1. monoclinic HfZr₂TiS₄O₄ (space group C2): SevenNet-l3i5 (machine-learned potential) (remark: doubtful: the cell and its end members may not have kept one structure) E_mix (ref. HfZr₂TiO₈ and HfZr₂TiS₈, both C222) 181.3 meV atom⁻¹